Simulation summary

| formula | space group | method | result |
|---|---|---|---|
| C₂₁H₁₉P | P1 | r2SCAN+rVV10 | valence-band separation E_v1 − E_v2 0.48 eV |
| C₁₅H₁₅N₅O₃Zn | P1̄ | r2SCAN | electronic band gap at the r2SCAN level without SOC 2.68 eV |